{"compound": "monoclinic HfO2", "system": "V(O)–La(Hf) center, O site, CN = 3 (Hf), d_avg = 2.08 Å, M = 0 μB (q = +1), 1 μB (q = 0)", "method": "HISS", "remark": "such barriers missed their lab check, and real ones can be far lower", "height of the crossing point above the initial-state minimum in the configuration coordinate diagram, electron capture at q = +1 [eV]": 0.09, "E_b (Marcus), electron capture, q = +1 [eV]": 0.08}